Calculations on Ag2CuTaTe4 (silver copper tantalum telluride) (space group P-42m) with r2SCAN meta-GGA yield a mean atomic volume of 31.0 A^3/atom.
Calculations on La3Ni2C3 (lanthanum nickel carbide) (space group Imm2) with a learned potential, on a structure that the potential relaxed and DFT didn't yield a MLIP-relaxed volume (no DFT relaxation) of 18.08 A^3/atom, an energy of formation ΔE_f from a machine-learned interatomic potential at the geometry optimized with that potential rather than DFT of -0.104 eV atom⁻¹ and a machine-learned force field energy above the hull of competing phases (MLFF-optimised geometry, not optimised by DFT) of 208 meV atom⁻¹.
Calculations on La3YSb4Te4 (space group Cm) with r2SCAN+rVV10 yield a calculated density of 6.84 g/cm3, an energy relative to competing phases of 10 meV atom⁻¹, a cohesive energy (E_coh) of 4.63 eV atom⁻¹ and a total density of states (TDOS) at E_F of 0.08 per eV per atom.
When CsSnCl3 (phase not stated) is measured, the band gap is 2.8 eV. With r2SCAN+rVV10, we obtain for CsSnCl3 (space group R3m) a theoretical energy gap of 1.37 eV.